{"compound": "antipolar Pbca Hf₀.₅Zr₀.₅O₂ (010) slab in vacuum (5 cation layers)", "system": "10.0 x 5.2 x 5.1 Å reference cell for hkl, interleaved Hf and Zr planes, uncovered surfaces", "method": "r2SCAN+rVV10", "remark": "not checked against measurements; it may have no barrier to the lower form; only metastable", "specific surface energy (mean of both faces) [J/m2]": 2.1, "E_rel (reference: bulk monoclinic P21/c) [meV per cation]": 681.8, "E − E_min (E_min: lowest energy found for this film) [meV per cation]": 53, "vacuum-level difference ΔE_vac between the two sides (absolute value) [eV]": 0.88}